{"formula": "C₇H₄NiO₂S₇", "sg": "C2/c, #15", "xc": "r2SCAN+D3(BJ)", "lowest q = 0 optical phonon frequency ν_opt (minus sign if imaginary) [cm-1]": 32.34}
{"formula": "Ba₂UP₂O₁₀", "sg": "C2/m, #12", "case": "+2.25% (100) biaxial strain, out-of-plane dimension fixed", "xc": "HSE06 hybrid DFT", "theoretical smallest direct gap [eV]": 4.319, "strain energy E_s [meV atom⁻¹]": 4.784, "average in-plane stress (tensile positive) [GPa]": 2.000}